Computed values

compound	space group	theory	reflectance (450 nm) [%]	reflectance (550 nm) [%]	reflectance (633 nm) [%]	reflectance (650 nm) [%]
Sr3GeN	No. 221	r²SCAN+rVV10	27	20	14	12
Pd9AgAl2	No. 123	DFT-r2SCAN	58	64	66	65
Nb2CrFe	No. 123	DFT-r2SCAN	58	57	58	57
CaRu2C2	No. 139	DFT-r2SCAN	35	41	34	33
Ti6V7	No. 166	DFT-r2SCAN	62	64	63	63
Y2IrIn8	P4/mmm	DFT-r2SCAN	63	63	62	62
CuAg8Zn2	No. 12	DFT-r2SCAN	67	89	94	94
CaAgIn6	No. 123	DFT-r2SCAN	72	70	68	69
LaSbTe	I4/mmm	r²SCAN+rVV10	35	28	29	32
MgTiRhZn	No. 216	DFT-r2SCAN	52	56	54	55
Zr2ZnGa2	Fdd2	DFT-r2SCAN	45	47	49	50
Pd5HgP	No. 123	DFT-r2SCAN	56	59	59	59